Computed values

OH-terminated α-cristobalite SiO₂(101) bearing 4.9 single Si–OH groups per square nanometer, O atom (in C2H7HfO3Zn; bonded to Zn and Hf; accepting an H bond from O) of the adsorbed product of the step Hf-O-H* + ZnEt2 → Hf-O-ZnEt* + C2H6 (earlier: HfCl4 binds at O-H and loses Cl as HCl, then H2O replaces the grafted group's Cl with OH, releasing HCl (three times)), at a coverage of 0.61/nm² by HSE06 ΔSCF on r2SCAN+rVV10 geometries (remark: its lab check passed, but had no case like this; the product may have lower forms) -> O 1s XPS peak position on a binding-energy scale zeroed at the adsorbate-free surface's vacuum level and calibrated with one measured line 535.91 eV, EB(O 1s) − EB(substrate O 1s) -2.04 eV